DFT results

Calculations on orthorhombic lanthanum scandate in Pnma, #62 (temperature: 300, mass of: La, mass: 88.9) with Boltzmann equation in r2SCAN, with La's mass set to 88.9 yield a directionally averaged κL at 300 K from the r2SCAN phonon BTE with one element's mass altered of 5.27 W/mK, a lattice thermal conductivity along the most conductive direction at 300 K (BTE, r2SCAN, atomic mass of one element changed) of 5.55 W/mK, a lowest directional κL at 300 K (r2SCAN, phonon BTE, mass of one element altered) of 4.76 W/mK, a κL,max/κL,min at 300 K (r²SCAN, BTE, mass of one element modified) of 1.17, a mean phonon thermal conductivity of the isotopically pure crystal at 300 K from the Boltzmann transport equation in r2SCAN, with the mass of one element altered of 5.28 W/mK and an average frequency-normalised phonon broadening at 300 K from Boltzmann transport in r2SCAN with a modified mass for one element of 2.34 %.
With Boltzmann equation in r2SCAN, with O's mass set to 64, we obtain for Ba₂UO₅ in C2/c, #15 (temperature: 300, mass of: O, mass: 64.0) a directionally averaged κL at 300 K from the r2SCAN phonon BTE with one element's mass altered of 2.29 W/mK, a lattice thermal conductivity along the most conductive direction at 300 K (BTE, r2SCAN, atomic mass of one element changed) of 2.61 W/mK, a lowest directional κL at 300 K (r2SCAN, phonon BTE, mass of one element altered) of 2.03 W/mK, a κL,max/κL,min at 300 K (r²SCAN, BTE, mass of one element modified) of 1.29, a mean phonon thermal conductivity of the isotopically pure crystal at 300 K from the Boltzmann transport equation in r2SCAN, with the mass of one element altered of 2.29 W/mK and an average frequency-normalised phonon broadening at 300 K from Boltzmann transport in r2SCAN with a modified mass for one element of 2.10 %.
With Boltzmann equation in r2SCAN, with Ge's mass set to 47.9, we obtain for Sr₃Ge₂O₇ in I4/mmm, #139 (temperature: 300, mass of: Ge, mass: 47.9) a directionally averaged κL at 300 K from the r2SCAN phonon BTE with one element's mass altered of 8.22 W/mK, a lattice thermal conductivity along the most conductive direction at 300 K (BTE, r2SCAN, atomic mass of one element changed) of 9.64 W/mK, a lowest directional κL at 300 K (r2SCAN, phonon BTE, mass of one element altered) of 5.39 W/mK, a κL,max/κL,min at 300 K (r²SCAN, BTE, mass of one element modified) of 1.79, a mean phonon thermal conductivity of the isotopically pure crystal at 300 K from the Boltzmann transport equation in r2SCAN, with the mass of one element altered of 8.26 W/mK and an average frequency-normalised phonon broadening at 300 K from Boltzmann transport in r2SCAN with a modified mass for one element of 2.43 %.
Calculations on Be₂PbSiP₄ in I4̄, #82 (temperature: 300, mass of: Pb, mass: 118.7) with Boltzmann equation in r2SCAN, with Pb's mass set to 118.7 yield a directionally averaged κL at 300 K from the r2SCAN phonon BTE with one element's mass altered of 34.23 W/mK, a lattice thermal conductivity along the most conductive direction at 300 K (BTE, r2SCAN, atomic mass of one element changed) of 37.04 W/mK, a lowest directional κL at 300 K (r2SCAN, phonon BTE, mass of one element altered) of 28.61 W/mK, a κL,max/κL,min at 300 K (r²SCAN, BTE, mass of one element modified) of 1.29, a mean phonon thermal conductivity of the isotopically pure crystal at 300 K from the Boltzmann transport equation in r2SCAN, with the mass of one element altered of 34.54 W/mK and an average frequency-normalised phonon broadening at 300 K from Boltzmann transport in r2SCAN with a modified mass for one element of 0.37 %.
With Boltzmann equation in r2SCAN+rVV10, with Sr's mass set to 207.2, we obtain for Sr₂Bi₂Se₅ in P3̄m1, #164 (temperature: 300, mass of: Sr, mass: 207.2) a directionally averaged κL at 300 K from the r2SCAN phonon BTE with one element's mass altered of 1.94 W/mK, a lattice thermal conductivity along the most conductive direction at 300 K (BTE, r2SCAN, atomic mass of one element changed) of 2.57 W/mK, a lowest directional κL at 300 K (r2SCAN, phonon BTE, mass of one element altered) of 0.69 W/mK, a κL,max/κL,min at 300 K (r²SCAN, BTE, mass of one element modified) of 3.70, a mean phonon thermal conductivity of the isotopically pure crystal at 300 K from the Boltzmann transport equation in r2SCAN, with the mass of one element altered of 1.96 W/mK and an average frequency-normalised phonon broadening at 300 K from Boltzmann transport in r2SCAN with a modified mass for one element of 2.47 %.
With Boltzmann equation in r2SCAN, with Te's mass set to 45, we obtain for Sc₂SiTe in I4₁/amd, #141 (temperature: 300, mass of: Te, mass: 45.0) (remark: without scattering by electrons; metallic, and in good metals electrons carry most of the heat; the lattice part leaves out scattering by electrons, so may be too high) a directionally averaged κL at 300 K from the r2SCAN phonon BTE with one element's mass altered of 15.28 W/mK, a lattice thermal conductivity along the most conductive direction at 300 K (BTE, r2SCAN, atomic mass of one element changed) of 16.29 W/mK, a lowest directional κL at 300 K (r2SCAN, phonon BTE, mass of one element altered) of 13.28 W/mK, a κL,max/κL,min at 300 K (r²SCAN, BTE, mass of one element modified) of 1.23, a mean phonon thermal conductivity of the isotopically pure crystal at 300 K from the Boltzmann transport equation in r2SCAN, with the mass of one element altered of 15.51 W/mK and a κph,a (300 K, r2SCAN BTE, modified mass for one atomic species) of 16.29 W/mK.
Calculations on Mg₂SeS in P4̄m2, #115 (temperature: 300, grain: 20, mass of: Mg, mass: 65.4) with Boltzmann equation in r2SCAN, with Mg's mass set to 65.4 yield a directionally averaged κL at 300 K from the r2SCAN phonon BTE with one element's mass altered of 15.51 W/mK, a lattice thermal conductivity along the most conductive direction at 300 K (BTE, r2SCAN, atomic mass of one element changed) of 16.42 W/mK, a lowest directional κL at 300 K (r2SCAN, phonon BTE, mass of one element altered) of 13.69 W/mK, a κL,max/κL,min at 300 K (r²SCAN, BTE, mass of one element modified) of 1.20, a mean phonon thermal conductivity of the isotopically pure crystal at 300 K from the Boltzmann transport equation in r2SCAN, with the mass of one element altered of 16.47 W/mK and an average frequency-normalised phonon broadening at 300 K from Boltzmann transport in r2SCAN with a modified mass for one element of 1.02 %.
Calculations on CaCu₂O₄ in I4₁/a, #88 (temperature: 300, mass of: O, mass: 64.0) with Boltzmann equation in r2SCAN, with O's mass set to 64 yield a directionally averaged κL at 300 K from the r2SCAN phonon BTE with one element's mass altered of 9.34 W/mK, a lattice thermal conductivity along the most conductive direction at 300 K (BTE, r2SCAN, atomic mass of one element changed) of 11.82 W/mK, a lowest directional κL at 300 K (r2SCAN, phonon BTE, mass of one element altered) of 8.10 W/mK, a κL,max/κL,min at 300 K (r²SCAN, BTE, mass of one element modified) of 1.46, a mean phonon thermal conductivity of the isotopically pure crystal at 300 K from the Boltzmann transport equation in r2SCAN, with the mass of one element altered of 9.40 W/mK and an average frequency-normalised phonon broadening at 300 K from Boltzmann transport in r2SCAN with a modified mass for one element of 0.92 %.
Calculations on AlGeO₃ in P3̄1m, #162 (temperature: 300, grain: 20, mass of: Al, mass: 69.7) with Boltzmann equation in r2SCAN, with Al's mass set to 69.7 yield a directionally averaged κL at 300 K from the r2SCAN phonon BTE with one element's mass altered of 40.19 W/mK, a lattice thermal conductivity along the most conductive direction at 300 K (BTE, r2SCAN, atomic mass of one element changed) of 47.27 W/mK, a lowest directional κL at 300 K (r2SCAN, phonon BTE, mass of one element altered) of 26.04 W/mK, a κL,max/κL,min at 300 K (r²SCAN, BTE, mass of one element modified) of 1.82, a mean phonon thermal conductivity of the isotopically pure crystal at 300 K from the Boltzmann transport equation in r2SCAN, with the mass of one element altered of 40.95 W/mK and an average frequency-normalised phonon broadening at 300 K from Boltzmann transport in r2SCAN with a modified mass for one element of 0.82 %.
With Boltzmann equation in r2SCAN, with As's mass set to 31, we obtain for BeGeAsP in Cc (temperature: 300, mass of: As, mass: 31.0) a directionally averaged κL at 300 K from the r2SCAN phonon BTE with one element's mass altered of 51.12 W/mK, a lattice thermal conductivity along the most conductive direction at 300 K (BTE, r2SCAN, atomic mass of one element changed) of 52.40 W/mK, a lowest directional κL at 300 K (r2SCAN, phonon BTE, mass of one element altered) of 49.58 W/mK, a κL,max/κL,min at 300 K (r²SCAN, BTE, mass of one element modified) of 1.06, a mean phonon thermal conductivity of the isotopically pure crystal at 300 K from the Boltzmann transport equation in r2SCAN, with the mass of one element altered of 61.45 W/mK and an average frequency-normalised phonon broadening at 300 K from Boltzmann transport in r2SCAN with a modified mass for one element of 0.20 %.
Calculations on chalcopyrite silver aluminum telluride (temperature: 300, mass of: Ag, mass: 63.5) with Boltzmann equation in r2SCAN+rVV10, with Ag's mass set to 63.5 yield a directionally averaged κL at 300 K from the r2SCAN phonon BTE with one element's mass altered of 2.20 W/mK, a lattice thermal conductivity along the most conductive direction at 300 K (BTE, r2SCAN, atomic mass of one element changed) of 2.29 W/mK, a lowest directional κL at 300 K (r2SCAN, phonon BTE, mass of one element altered) of 2.02 W/mK, a κL,max/κL,min at 300 K (r²SCAN, BTE, mass of one element modified) of 1.13, a mean phonon thermal conductivity of the isotopically pure crystal at 300 K from the Boltzmann transport equation in r2SCAN, with the mass of one element altered of 2.21 W/mK and an average frequency-normalised phonon broadening at 300 K from Boltzmann transport in r2SCAN with a modified mass for one element of 2.28 %.
With Boltzmann equation in r2SCAN, with Hg's mass set to 24.3, we obtain for Mg₂HgSe₃ in Cc, #9 (temperature: 300, mass of: Hg, mass: 24.3) a directionally averaged κL at 300 K from the r2SCAN phonon BTE with one element's mass altered of 4.60 W/mK, a lattice thermal conductivity along the most conductive direction at 300 K (BTE, r2SCAN, atomic mass of one element changed) of 4.88 W/mK, a lowest directional κL at 300 K (r2SCAN, phonon BTE, mass of one element altered) of 4.44 W/mK, a κL,max/κL,min at 300 K (r²SCAN, BTE, mass of one element modified) of 1.10, a mean phonon thermal conductivity of the isotopically pure crystal at 300 K from the Boltzmann transport equation in r2SCAN, with the mass of one element altered of 4.66 W/mK and an average frequency-normalised phonon broadening at 300 K from Boltzmann transport in r2SCAN with a modified mass for one element of 2.53 %.
Calculations on Ag₂CdGeTe₄ in I4̄, #82 (temperature: 300, mass of: Cd, mass: 280.0) with Boltzmann equation in r2SCAN, with Cd's mass set to 280 yield a directionally averaged κL at 300 K from the r2SCAN phonon BTE with one element's mass altered of 0.94 W/mK, a lattice thermal conductivity along the most conductive direction at 300 K (BTE, r2SCAN, atomic mass of one element changed) of 0.96 W/mK, a lowest directional κL at 300 K (r2SCAN, phonon BTE, mass of one element altered) of 0.93 W/mK, a κL,max/κL,min at 300 K (r²SCAN, BTE, mass of one element modified) of 1.03, a mean phonon thermal conductivity of the isotopically pure crystal at 300 K from the Boltzmann transport equation in r2SCAN, with the mass of one element altered of 0.95 W/mK and an average frequency-normalised phonon broadening at 300 K from Boltzmann transport in r2SCAN with a modified mass for one element of 4.94 %.
With Boltzmann equation in r2SCAN, with H's mass set to 16, we obtain for Sc₂MnH₆ in Fm3̄m, #225 (temperature: 300, mass of: H, mass: 16.0) (remark: without scattering by electrons or spins; metallic, and in good metals electrons carry most of the heat; the lattice part leaves out scattering by electrons, so may be too high) a directionally averaged κL at 300 K from the r2SCAN phonon BTE with one element's mass altered of 3.54 W/mK, a lattice thermal conductivity along the most conductive direction at 300 K (BTE, r2SCAN, atomic mass of one element changed) of 3.54 W/mK, a lowest directional κL at 300 K (r2SCAN, phonon BTE, mass of one element altered) of 3.54 W/mK, a κL,max/κL,min at 300 K (r²SCAN, BTE, mass of one element modified) of 1.00, a mean phonon thermal conductivity of the isotopically pure crystal at 300 K from the Boltzmann transport equation in r2SCAN, with the mass of one element altered of 3.55 W/mK and a κph,a (300 K, r2SCAN BTE, modified mass for one atomic species) of 3.54 W/mK.
Calculations on In₂AlSb₃ in I4̄m2, #119 (temperature: 300, mass of: In, mass: 69.7) with Boltzmann equation in r2SCAN+rVV10, with In's mass set to 69.7 yield a directionally averaged κL at 300 K from the r2SCAN phonon BTE with one element's mass altered of 17.40 W/mK, a lattice thermal conductivity along the most conductive direction at 300 K (BTE, r2SCAN, atomic mass of one element changed) of 19.98 W/mK, a lowest directional κL at 300 K (r2SCAN, phonon BTE, mass of one element altered) of 12.24 W/mK, a κL,max/κL,min at 300 K (r²SCAN, BTE, mass of one element modified) of 1.63, a mean phonon thermal conductivity of the isotopically pure crystal at 300 K from the Boltzmann transport equation in r2SCAN, with the mass of one element altered of 17.58 W/mK and an average frequency-normalised phonon broadening at 300 K from Boltzmann transport in r2SCAN with a modified mass for one element of 0.55 %.
With Boltzmann equation in r2SCAN, with Ga's mass set to 27, we obtain for GaAl₂P₃ in Imm2, #44 (temperature: 300, grain: 20, mass of: Ga, mass: 27.0) a directionally averaged κL at 300 K from the r2SCAN phonon BTE with one element's mass altered of 95.01 W/mK, a lattice thermal conductivity along the most conductive direction at 300 K (BTE, r2SCAN, atomic mass of one element changed) of 96.77 W/mK, a lowest directional κL at 300 K (r2SCAN, phonon BTE, mass of one element altered) of 91.96 W/mK, a κL,max/κL,min at 300 K (r²SCAN, BTE, mass of one element modified) of 1.05, a mean phonon thermal conductivity of the isotopically pure crystal at 300 K from the Boltzmann transport equation in r2SCAN, with the mass of one element altered of 95.98 W/mK and an average frequency-normalised phonon broadening at 300 K from Boltzmann transport in r2SCAN with a modified mass for one element of 0.29 %.
With Boltzmann equation in r2SCAN, with Zr's mass set to 47.9, we obtain for Zr3SnO8 in P2 (temperature: 300, mass of: Zr, mass: 47.9) a directionally averaged κL at 300 K from the r2SCAN phonon BTE with one element's mass altered of 7.92 W/mK, a lattice thermal conductivity along the most conductive direction at 300 K (BTE, r2SCAN, atomic mass of one element changed) of 9.20 W/mK, a lowest directional κL at 300 K (r2SCAN, phonon BTE, mass of one element altered) of 6.07 W/mK, a κL,max/κL,min at 300 K (r²SCAN, BTE, mass of one element modified) of 1.52, a mean phonon thermal conductivity of the isotopically pure crystal at 300 K from the Boltzmann transport equation in r2SCAN, with the mass of one element altered of 7.98 W/mK and an average frequency-normalised phonon broadening at 300 K from Boltzmann transport in r2SCAN with a modified mass for one element of 1.64 %.
Calculations on chalcopyrite BeSiAs2 in I-42d (temperature: 300, mass of: Be, mass: 65.4) with Boltzmann equation in r2SCAN, with Be's mass set to 65.4 yield a directionally averaged κL at 300 K from the r2SCAN phonon BTE with one element's mass altered of 44.59 W/mK, a lattice thermal conductivity along the most conductive direction at 300 K (BTE, r2SCAN, atomic mass of one element changed) of 45.27 W/mK, a lowest directional κL at 300 K (r2SCAN, phonon BTE, mass of one element altered) of 43.22 W/mK, a κL,max/κL,min at 300 K (r²SCAN, BTE, mass of one element modified) of 1.05, a mean phonon thermal conductivity of the isotopically pure crystal at 300 K from the Boltzmann transport equation in r2SCAN, with the mass of one element altered of 44.75 W/mK and an average frequency-normalised phonon broadening at 300 K from Boltzmann transport in r2SCAN with a modified mass for one element of 0.32 %.
With Boltzmann equation in r2SCAN, with O's mass set to 4, we obtain for Ba₂ZnTeO₆ in Fm3̄m, #225 (temperature: 300, mass of: O, mass: 4.0) a directionally averaged κL at 300 K from the r2SCAN phonon BTE with one element's mass altered of 5.52 W/mK, a lattice thermal conductivity along the most conductive direction at 300 K (BTE, r2SCAN, atomic mass of one element changed) of 5.52 W/mK, a lowest directional κL at 300 K (r2SCAN, phonon BTE, mass of one element altered) of 5.52 W/mK, a κL,max/κL,min at 300 K (r²SCAN, BTE, mass of one element modified) of 1.00, a mean phonon thermal conductivity of the isotopically pure crystal at 300 K from the Boltzmann transport equation in r2SCAN, with the mass of one element altered of 5.58 W/mK and an average frequency-normalised phonon broadening at 300 K from Boltzmann transport in r2SCAN with a modified mass for one element of 1.96 %.
Calculations on CdZnTe₂ in P4̄m2, #115 (temperature: 300, mass of: Cd, mass: 24.3) with Boltzmann equation in r2SCAN+rVV10, with Cd's mass set to 24.3 yield a directionally averaged κL at 300 K from the r2SCAN phonon BTE with one element's mass altered of 8.84 W/mK, a lattice thermal conductivity along the most conductive direction at 300 K (BTE, r2SCAN, atomic mass of one element changed) of 9.25 W/mK, a lowest directional κL at 300 K (r2SCAN, phonon BTE, mass of one element altered) of 8.01 W/mK, a κL,max/κL,min at 300 K (r²SCAN, BTE, mass of one element modified) of 1.16, a mean phonon thermal conductivity of the isotopically pure crystal at 300 K from the Boltzmann transport equation in r2SCAN, with the mass of one element altered of 9.06 W/mK and an average frequency-normalised phonon broadening at 300 K from Boltzmann transport in r2SCAN with a modified mass for one element of 1.30 %.
Calculations on KYBeF₆ in P2₁/m, #11 (temperature: 300, mass of: K, mass: 9.8) with Boltzmann equation in r2SCAN, with K's mass set to 9.8 yield a directionally averaged κL at 300 K from the r2SCAN phonon BTE with one element's mass altered of 1.38 W/mK, a lattice thermal conductivity along the most conductive direction at 300 K (BTE, r2SCAN, atomic mass of one element changed) of 1.73 W/mK, a lowest directional κL at 300 K (r2SCAN, phonon BTE, mass of one element altered) of 1.07 W/mK, a κL,max/κL,min at 300 K (r²SCAN, BTE, mass of one element modified) of 1.62, a mean phonon thermal conductivity of the isotopically pure crystal at 300 K from the Boltzmann transport equation in r2SCAN, with the mass of one element altered of 1.38 W/mK and an average frequency-normalised phonon broadening at 300 K from Boltzmann transport in r2SCAN with a modified mass for one element of 7.19 %.
With Boltzmann equation in r2SCAN+rVV10, with Se's mass set to 32.1, we obtain for Sc₂TeSe₂ in Immm, #71 (temperature: 300, mass of: Se, mass: 32.1) a directionally averaged κL at 300 K from the r2SCAN phonon BTE with one element's mass altered of 7.17 W/mK, a lattice thermal conductivity along the most conductive direction at 300 K (BTE, r2SCAN, atomic mass of one element changed) of 8.33 W/mK, a lowest directional κL at 300 K (r2SCAN, phonon BTE, mass of one element altered) of 5.41 W/mK, a κL,max/κL,min at 300 K (r²SCAN, BTE, mass of one element modified) of 1.54, a mean phonon thermal conductivity of the isotopically pure crystal at 300 K from the Boltzmann transport equation in r2SCAN, with the mass of one element altered of 7.28 W/mK and an average frequency-normalised phonon broadening at 300 K from Boltzmann transport in r2SCAN with a modified mass for one element of 1.96 %.
With Boltzmann equation in r2SCAN, with Y's mass set to 114.8, we obtain for beta-yttrium pyrosilicate in C2/m, #12 (temperature: 300, mass of: Y, mass: 114.8) a directionally averaged κL at 300 K from the r2SCAN phonon BTE with one element's mass altered of 8.19 W/mK, a lattice thermal conductivity along the most conductive direction at 300 K (BTE, r2SCAN, atomic mass of one element changed) of 10.51 W/mK, a lowest directional κL at 300 K (r2SCAN, phonon BTE, mass of one element altered) of 5.93 W/mK, a κL,max/κL,min at 300 K (r²SCAN, BTE, mass of one element modified) of 1.77, a mean phonon thermal conductivity of the isotopically pure crystal at 300 K from the Boltzmann transport equation in r2SCAN, with the mass of one element altered of 8.20 W/mK and an average frequency-normalised phonon broadening at 300 K from Boltzmann transport in r2SCAN with a modified mass for one element of 1.70 %.
With Boltzmann equation in r2SCAN, with O's mass set to 49.6, we obtain for SrAu₂O₄ in I4₁/a, #88 (temperature: 300, mass of: O, mass: 49.6) a directionally averaged κL at 300 K from the r2SCAN phonon BTE with one element's mass altered of 8.37 W/mK, a lattice thermal conductivity along the most conductive direction at 300 K (BTE, r2SCAN, atomic mass of one element changed) of 9.34 W/mK, a lowest directional κL at 300 K (r2SCAN, phonon BTE, mass of one element altered) of 7.88 W/mK, a κL,max/κL,min at 300 K (r²SCAN, BTE, mass of one element modified) of 1.18, a mean phonon thermal conductivity of the isotopically pure crystal at 300 K from the Boltzmann transport equation in r2SCAN, with the mass of one element altered of 8.38 W/mK and an average frequency-normalised phonon broadening at 300 K from Boltzmann transport in r2SCAN with a modified mass for one element of 1.01 %.
Calculations on ZnAlSbSe in R3m, #160 (temperature: 300, mass of: Se, mass: 127.6) with Boltzmann equation in r2SCAN+rVV10, with Se's mass set to 127.6 yield a directionally averaged κL at 300 K from the r2SCAN phonon BTE with one element's mass altered of 8.53 W/mK, a lattice thermal conductivity along the most conductive direction at 300 K (BTE, r2SCAN, atomic mass of one element changed) of 9.65 W/mK, a lowest directional κL at 300 K (r2SCAN, phonon BTE, mass of one element altered) of 7.96 W/mK, a κL,max/κL,min at 300 K (r²SCAN, BTE, mass of one element modified) of 1.21, a mean phonon thermal conductivity of the isotopically pure crystal at 300 K from the Boltzmann transport equation in r2SCAN, with the mass of one element altered of 8.68 W/mK and an average frequency-normalised phonon broadening at 300 K from Boltzmann transport in r2SCAN with a modified mass for one element of 1.47 %.
With Boltzmann equation in r2SCAN, with Tl's mass set to 23, we obtain for Na₃TlO₂ in Pnma, #62 (temperature: 300, mass of: Tl, mass: 23.0) a directionally averaged κL at 300 K from the r2SCAN phonon BTE with one element's mass altered of 4.47 W/mK, a lattice thermal conductivity along the most conductive direction at 300 K (BTE, r2SCAN, atomic mass of one element changed) of 4.75 W/mK, a lowest directional κL at 300 K (r2SCAN, phonon BTE, mass of one element altered) of 4.02 W/mK, a κL,max/κL,min at 300 K (r²SCAN, BTE, mass of one element modified) of 1.18, a mean phonon thermal conductivity of the isotopically pure crystal at 300 K from the Boltzmann transport equation in r2SCAN, with the mass of one element altered of 4.48 W/mK and an average frequency-normalised phonon broadening at 300 K from Boltzmann transport in r2SCAN with a modified mass for one element of 2.05 %.
With Boltzmann equation in r2SCAN+rVV10, with Te's mass set to 32, we obtain for LaSc₃Te₆ in P2₁/m, #11 (temperature: 300, mass of: Te, mass: 32.0) a directionally averaged κL at 300 K from the r2SCAN phonon BTE with one element's mass altered of 2.17 W/mK, a lattice thermal conductivity along the most conductive direction at 300 K (BTE, r2SCAN, atomic mass of one element changed) of 3.20 W/mK, a lowest directional κL at 300 K (r2SCAN, phonon BTE, mass of one element altered) of 1.27 W/mK, a κL,max/κL,min at 300 K (r²SCAN, BTE, mass of one element modified) of 2.52, a mean phonon thermal conductivity of the isotopically pure crystal at 300 K from the Boltzmann transport equation in r2SCAN, with the mass of one element altered of 2.18 W/mK and an average frequency-normalised phonon broadening at 300 K from Boltzmann transport in r2SCAN with a modified mass for one element of 1.61 %.
Calculations on PbCu₂CdSeS₃ in Cm, #8 (temperature: 300, mass of: Pb, mass: 118.7) with Boltzmann equation in r2SCAN, with Pb's mass set to 118.7 (remark: without scattering by electrons; metallic, and in good metals electrons carry most of the heat; the lattice part leaves out scattering by electrons, so may be too high) yield a directionally averaged κL at 300 K from the r2SCAN phonon BTE with one element's mass altered of 4.61 W/mK, a lattice thermal conductivity along the most conductive direction at 300 K (BTE, r2SCAN, atomic mass of one element changed) of 5.32 W/mK, a lowest directional κL at 300 K (r2SCAN, phonon BTE, mass of one element altered) of 3.70 W/mK, a κL,max/κL,min at 300 K (r²SCAN, BTE, mass of one element modified) of 1.44, a mean phonon thermal conductivity of the isotopically pure crystal at 300 K from the Boltzmann transport equation in r2SCAN, with the mass of one element altered of 4.66 W/mK and a κph,a (300 K, r2SCAN BTE, modified mass for one atomic species) of 5.32 W/mK.
Calculations on GdRhTe in F-43m (temperature: 300, mass of: Rh, mass: 25.0) with Boltzmann equation in r2SCAN, with Rh's mass set to 25 (remark: without scattering by spins) yield a directionally averaged κL at 300 K from the r2SCAN phonon BTE with one element's mass altered of 9.42 W/mK, a lattice thermal conductivity along the most conductive direction at 300 K (BTE, r2SCAN, atomic mass of one element changed) of 9.42 W/mK, a lowest directional κL at 300 K (r2SCAN, phonon BTE, mass of one element altered) of 9.42 W/mK, a κL,max/κL,min at 300 K (r²SCAN, BTE, mass of one element modified) of 1.00, a mean phonon thermal conductivity of the isotopically pure crystal at 300 K from the Boltzmann transport equation in r2SCAN, with the mass of one element altered of 9.57 W/mK and a κph,a (300 K, r2SCAN BTE, modified mass for one atomic species) of 9.42 W/mK.
Calculations on Mn₃WO₆ in R3̄, #148 (temperature: 300, grain: 20, mass of: W, mass: 127.6) with Boltzmann equation in r2SCAN, with W's mass set to 127.6 (remark: without scattering by spins) yield a directionally averaged κL at 300 K from the r2SCAN phonon BTE with one element's mass altered of 1.88 W/mK, a lattice thermal conductivity along the most conductive direction at 300 K (BTE, r2SCAN, atomic mass of one element changed) of 2.00 W/mK, a lowest directional κL at 300 K (r2SCAN, phonon BTE, mass of one element altered) of 1.62 W/mK, a κL,max/κL,min at 300 K (r²SCAN, BTE, mass of one element modified) of 1.23, a mean phonon thermal conductivity of the isotopically pure crystal at 300 K from the Boltzmann transport equation in r2SCAN, with the mass of one element altered of 1.88 W/mK and a κph,a (300 K, r2SCAN BTE, modified mass for one atomic species) of 2.00 W/mK.
Calculations on CuMgInTe₃ in Cm, #8 (temperature: 300, mass of: Te, mass: 32.1) with Boltzmann equation in r2SCAN, with Te's mass set to 32.1 yield a directionally averaged κL at 300 K from the r2SCAN phonon BTE with one element's mass altered of 6.97 W/mK, a lattice thermal conductivity along the most conductive direction at 300 K (BTE, r2SCAN, atomic mass of one element changed) of 8.42 W/mK, a lowest directional κL at 300 K (r2SCAN, phonon BTE, mass of one element altered) of 5.98 W/mK, a κL,max/κL,min at 300 K (r²SCAN, BTE, mass of one element modified) of 1.41, a mean phonon thermal conductivity of the isotopically pure crystal at 300 K from the Boltzmann transport equation in r2SCAN, with the mass of one element altered of 7.03 W/mK and an average frequency-normalised phonon broadening at 300 K from Boltzmann transport in r2SCAN with a modified mass for one element of 1.97 %.
Calculations on Mg₂HgTe₃ in Cc, #9 (temperature: 300, grain: 20, mass of: Hg, mass: 112.4) with Boltzmann equation in r2SCAN+rVV10, with Hg's mass set to 112.4 yield a directionally averaged κL at 300 K from the r2SCAN phonon BTE with one element's mass altered of 1.70 W/mK, a lattice thermal conductivity along the most conductive direction at 300 K (BTE, r2SCAN, atomic mass of one element changed) of 1.79 W/mK, a lowest directional κL at 300 K (r2SCAN, phonon BTE, mass of one element altered) of 1.53 W/mK, a κL,max/κL,min at 300 K (r²SCAN, BTE, mass of one element modified) of 1.17, a mean phonon thermal conductivity of the isotopically pure crystal at 300 K from the Boltzmann transport equation in r2SCAN, with the mass of one element altered of 1.72 W/mK and an average frequency-normalised phonon broadening at 300 K from Boltzmann transport in r2SCAN with a modified mass for one element of 2.60 %.